Relaxed structures from a DFT study of these cases:
- TaCl5 adsorbed on a full inhibitor layer of aniline (bound by aniline → C6H6N* + ½ H2; 2.7 per nm²) on bare W(110)
- the reaction TaCl5 → TaCl4* + Cl* at a full inhibitor layer of aniline (bound by aniline → C6H6N* + ½ H2; 2.7 per nm²) on bare W(110)
- the reaction [C6H6N]* + TaCl5 → Cl* + [C6H6N]TaCl4* at a full inhibitor layer of aniline (bound by aniline → C6H6N* + ½ H2; 2.7 per nm²) on bare W(110)
- TaCl5 adsorbed on a full inhibitor layer of aniline (bound by aniline → C6H6N* + ½ H2; 2.7 per nm²), less one molecule per cell, on bare W(110)
- the reaction TaCl5 → TaCl4* + Cl* at a full inhibitor layer of aniline (bound by aniline → C6H6N* + ½ H2; 2.7 per nm²), less one molecule per cell, on bare W(110)

They can include metastable forms and reference structures, such as a clean host or a free molecule. Learned potentials proposed many of the starting structures, and made any amorphous part.

A slab (C18Cl5H18N3TaW84), relaxed in r2SCAN+rVV10 with the first 42 atoms held:
129
Lattice="12.9382 0 0 -5.9863 11.47 0 0 0 25" pbc="T T F"
W 3.862 0.273 6
W 11.586 0.819 6
W 6.373 1.365 6
W 1.159 1.912 6
W 8.883 2.458 6
W 3.669 3.004 6
W -1.545 3.55 6
W 6.179 4.096 6
W 0.965 4.643 6
W 8.69 5.189 6
W 3.476 5.735 6
W -1.738 6.281 6
W 5.986 6.827 6
W 0.772 7.374 6
W 8.497 7.92 6
W 3.283 8.466 6
W -1.931 9.012 6
W 5.793 9.558 6
W 0.579 10.104 6
W -4.635 10.651 6
W 3.09 11.197 6
W 0 0 8.235
W 7.724 0.546 8.235
W 2.51 1.092 8.235
W 10.235 1.639 8.235
W 5.021 2.185 8.235
W -0.193 2.731 8.235
W 7.531 3.277 8.235
W 2.317 3.823 8.235
W 10.042 4.37 8.235
W 4.828 4.916 8.235
W -0.386 5.462 8.235
W 7.338 6.008 8.235
W 2.124 6.554 8.235
W -3.09 7.101 8.235
W 4.635 7.647 8.235
W -0.579 8.193 8.235
W 7.145 8.739 8.235
W 1.931 9.285 8.235
W -3.283 9.832 8.235
W 4.441 10.378 8.235
W -0.772 10.924 8.235
W 3.873 0.266 10.437
W 3.287 8.455 10.431
W 0.586 10.097 10.442
W 3.121 11.178 10.425
W 11.594 0.836 10.451
W 6.359 1.356 10.463
W 1.152 1.918 10.526
W 8.885 2.464 10.489
W 3.645 3.007 10.472
W -1.547 3.555 10.459
W 6.207 4.084 10.462
W 0.966 4.641 10.484
W 8.693 5.196 10.478
W 3.463 5.741 10.472
W -1.757 6.278 10.498
W 5.996 6.821 10.463
W 0.751 7.385 10.451
W 8.484 7.91 10.485
W -1.932 9.012 10.488
W 5.808 9.554 10.51
W -4.627 10.653 10.492
W 7.842 0.501 12.615
W 10.253 1.667 12.611
W 5.015 2.157 12.636
W 4.855 4.868 12.623
W -0.468 5.477 12.637
W 2.114 6.559 12.595
W -3.291 9.84 12.611
W 4.408 10.416 12.583
W 2.634 1.061 12.703
W -0.148 2.771 12.676
W 7.484 3.249 12.691
W 10.02 4.39 12.74
W 7.309 6.003 12.716
W -3.157 7.135 12.736
W 4.619 7.634 12.704
W -0.554 8.254 12.665
W 7.077 8.744 12.679
W 1.937 9.251 12.66
W -0.704 10.916 12.708
W 12.81 0.022 12.812
W 2.294 3.889 12.833
N 6.248 2.158 14.348
N 1.061 3.089 14.427
N 2.617 5.53 14.373
C 6.546 0.752 14.541
C 3.975 5.961 14.577
C -5.096 10.368 14.607
C -3.734 11.014 14.585
C 1.056 1.692 14.655
C 2.342 10.506 14.729
C 7.948 0.445 14.768
C 2.321 1.003 14.818
Cl 9.864 2.983 14.821
C 4.921 4.89 14.804
Cl -0.172 6.705 14.811
C -0.055 9.855 14.836
C 6.325 5.255 14.858
C 6.734 6.62 14.912
C 4.319 7.334 14.888
C 5.715 7.67 14.874
C 1.366 9.46 14.864
C -0.463 11.241 14.866
C -0.194 1.064 14.979
H 7.853 9.329 14.952
H 3.35 10.296 15.1
H -2.966 10.461 15.131
C 6.69 11.129 15.053
H 6.057 2.667 15.21
H 0.647 3.631 15.193
Ta -2.275 5.467 15.156
H 2.046 5.519 15.218
Cl -3.047 7.748 15.213
H 11.924 1.679 15.325
H 4.553 4.017 15.334
H 7.017 4.546 15.298
H 3.59 7.989 15.343
H -0.747 9.181 15.327
H 4.643 0.073 15.419
H 8.531 1.132 15.363
H 5.97 8.603 15.361
H 3.019 1.414 15.542
H 7.629 6.831 15.479
H 1.62 8.597 15.47
H 5.837 10.641 15.503
Cl -0.738 4.349 16.672
Cl 8.992 5.189 16.824

A slab (C18Cl5H18N3TaW84), relaxed in r2SCAN+rVV10 with the first 42 atoms held:
129
Lattice="12.9382 0 0 -5.9863 11.47 0 0 0 25" pbc="T T F"
W 3.862 0.273 6
W 11.586 0.819 6
W 6.373 1.365 6
W 1.159 1.912 6
W 8.883 2.458 6
W 3.669 3.004 6
W -1.545 3.55 6
W 6.179 4.096 6
W 0.965 4.643 6
W 8.69 5.189 6
W 3.476 5.735 6
W -1.738 6.281 6
W 5.986 6.827 6
W 0.772 7.374 6
W 8.497 7.92 6
W 3.283 8.466 6
W -1.931 9.012 6
W 5.793 9.558 6
W 0.579 10.104 6
W -4.635 10.651 6
W 3.09 11.197 6
W 0 0 8.235
W 7.724 0.546 8.235
W 2.51 1.092 8.235
W 10.235 1.639 8.235
W 5.021 2.185 8.235
W -0.193 2.731 8.235
W 7.531 3.277 8.235
W 2.317 3.823 8.235
W 10.042 4.37 8.235
W 4.828 4.916 8.235
W -0.386 5.462 8.235
W 7.338 6.008 8.235
W 2.124 6.554 8.235
W -3.09 7.101 8.235
W 4.635 7.647 8.235
W -0.579 8.193 8.235
W 7.145 8.739 8.235
W 1.931 9.285 8.235
W -3.283 9.832 8.235
W 4.441 10.378 8.235
W -0.772 10.924 8.235
W 3.873 0.266 10.437
W 3.286 8.455 10.431
W 0.586 10.097 10.442
W 3.121 11.178 10.425
W 11.594 0.836 10.45
W 6.359 1.357 10.463
W 1.152 1.917 10.525
W 8.885 2.464 10.489
W 3.645 3.007 10.472
W -1.547 3.555 10.459
W 6.207 4.084 10.462
W 0.967 4.64 10.484
W 8.693 5.195 10.478
W 3.463 5.741 10.472
W -1.757 6.278 10.497
W 5.996 6.821 10.463
W 0.751 7.385 10.451
W 8.484 7.91 10.484
W -1.932 9.012 10.488
W 5.807 9.554 10.51
W -4.628 10.653 10.492
W 7.841 0.5 12.616
W 10.253 1.666 12.611
W 5.015 2.157 12.636
W 4.856 4.868 12.623
W -0.468 5.477 12.637
W 2.113 6.559 12.595
W -3.293 9.84 12.61
W 4.408 10.415 12.583
W 2.633 1.061 12.702
W -0.148 2.77 12.676
W 7.484 3.246 12.693
W 10.021 4.391 12.738
W 7.311 6.003 12.717
W -3.156 7.135 12.735
W 4.619 7.634 12.704
W -0.556 8.253 12.663
W 7.077 8.744 12.681
W 1.936 9.251 12.659
W -0.704 10.917 12.707
W 12.809 0.021 12.811
W 2.294 3.89 12.833
N 6.246 2.154 14.349
N 1.062 3.092 14.428
N 2.618 5.531 14.372
C 6.542 0.749 14.541
C 3.976 5.961 14.576
C -5.1 10.37 14.606
C -3.737 11.015 14.584
C 1.054 1.695 14.656
C 2.339 10.502 14.729
C 7.945 0.441 14.768
C 2.318 1.004 14.817
Cl 9.84 2.988 14.815
C 4.922 4.89 14.804
Cl -0.172 6.697 14.816
C -0.058 9.851 14.832
C 6.326 5.255 14.856
C 6.736 6.621 14.91
C 4.32 7.335 14.887
C 5.717 7.671 14.873
C 1.363 9.456 14.863
C -0.466 11.238 14.865
C -0.198 1.067 14.976
H 7.849 9.331 14.951
H 3.346 10.293 15.101
H -2.969 10.461 15.129
C 6.687 11.132 15.051
H 6.054 2.663 15.211
H 0.646 3.634 15.192
Ta -2.279 5.466 15.156
H 2.048 5.519 15.218
Cl -3.046 7.749 15.212
H 11.921 1.683 15.321
H 4.554 4.018 15.335
H 7.018 4.547 15.299
H 3.591 7.989 15.345
H -0.75 9.176 15.322
H 4.641 0.069 15.419
H 8.527 1.127 15.366
H 5.971 8.604 15.361
H 3.018 1.415 15.539
H 7.63 6.832 15.478
H 1.617 8.593 15.47
H 5.833 10.645 15.503
Cl -0.748 4.336 16.668
Cl 8.989 5.197 16.828

A slab (C18Cl5H18N3TaW84), relaxed in r2SCAN+rVV10 with the first 42 atoms held:
129
Lattice="12.9382 0 0 -5.9863 11.47 0 0 0 25" pbc="T T F"
W 3.862 0.273 6
W 11.586 0.819 6
W 6.373 1.365 6
W 1.159 1.912 6
W 8.883 2.458 6
W 3.669 3.004 6
W -1.545 3.55 6
W 6.179 4.096 6
W 0.965 4.643 6
W 8.69 5.189 6
W 3.476 5.735 6
W -1.738 6.281 6
W 5.986 6.827 6
W 0.772 7.374 6
W 8.497 7.92 6
W 3.283 8.466 6
W -1.931 9.012 6
W 5.793 9.558 6
W 0.579 10.104 6
W -4.635 10.651 6
W 3.09 11.197 6
W 0 0 8.235
W 7.724 0.546 8.235
W 2.51 1.092 8.235
W 10.235 1.639 8.235
W 5.021 2.185 8.235
W -0.193 2.731 8.235
W 7.531 3.277 8.235
W 2.317 3.823 8.235
W 10.042 4.37 8.235
W 4.828 4.916 8.235
W -0.386 5.462 8.235
W 7.338 6.008 8.235
W 2.124 6.554 8.235
W -3.09 7.101 8.235
W 4.635 7.647 8.235
W -0.579 8.193 8.235
W 7.145 8.739 8.235
W 1.931 9.285 8.235
W -3.283 9.832 8.235
W 4.441 10.378 8.235
W -0.772 10.924 8.235
W 6.184 4.077 10.447
W 0.596 10.097 10.446
W -4.633 10.649 10.447
W 3.878 0.274 10.455
W 11.583 0.856 10.47
W 6.364 1.347 10.455
W 1.15 1.906 10.46
W 8.884 2.454 10.481
W 3.667 3.012 10.457
W -1.565 3.559 10.468
W 0.955 4.63 10.506
W 8.672 5.208 10.453
W 3.461 5.738 10.524
W -1.742 6.279 10.465
W 5.974 6.82 10.499
W 0.782 7.366 10.492
W 8.486 7.933 10.475
W 3.274 8.456 10.455
W -1.913 9.029 10.451
W 5.783 9.551 10.484
W 3.111 11.189 10.465
W -3.053 7.202 12.547
W 2.517 1.107 12.573
W 7.547 3.241 12.56
W -0.598 8.188 12.607
W 4.392 10.408 12.58
W 6.87 11.447 12.648
W 7.795 0.554 12.686
W 2.302 3.731 12.691
W 9.974 4.411 12.687
W 4.923 4.805 12.701
W -0.46 5.453 12.736
W 7.316 5.99 12.691
W 2.16 6.479 12.718
W 7.117 8.778 12.693
W 1.919 9.278 12.72
W -3.285 9.843 12.74
W -0.736 10.876 12.67
W 10.296 1.752 12.84
W 5.092 2.148 12.778
W -0.185 2.783 12.751
W 4.599 7.744 12.774
N 1.399 2.206 14.218
N 2.281 5.013 14.378
C 1.331 0.775 14.46
Cl 9.09 6.046 14.497
C 0.12 9.556 14.548
C 2.57 0.052 14.696
C 6.141 0.565 14.66
C 3.53 5.59 14.662
C 6.988 10.178 14.742
C 0.083 0.151 14.787
C 7.577 0.562 14.835
N 5.435 1.785 14.754
C 5.973 5.53 14.752
C 3.502 7.014 14.809
C 5.958 7.003 14.836
C -4.711 9.408 14.758
C 1.557 9.479 14.837
C 2.264 10.742 14.763
C -0.593 10.811 14.797
C 4.704 4.817 14.867
H -0.449 8.673 14.891
C -3.461 10.103 14.921
Ta -1.642 3.7 15.01
C 4.724 7.717 15.011
H 3.409 0.628 15.07
H 1.62 2.71 15.08
H 1.574 5.063 15.113
Cl -0.599 5.952 15.241
H 2.588 7.427 15.2
H 8.236 8.439 15.238
H 6.119 9.749 15.221
H 3.279 10.73 15.153
Cl 10.303 1.503 15.318
H 6.8 5.033 15.252
H 6.818 7.449 15.311
H 12.297 0.686 15.374
H 8.002 1.361 15.428
H 5.833 2.427 15.434
H 4.619 3.882 15.4
H -2.707 9.608 15.515
H -1.406 10.824 15.499
H 4.706 8.649 15.558
H 1.868 8.802 15.625
Cl 0.024 3.053 16.634
Cl 9.772 4.223 16.812
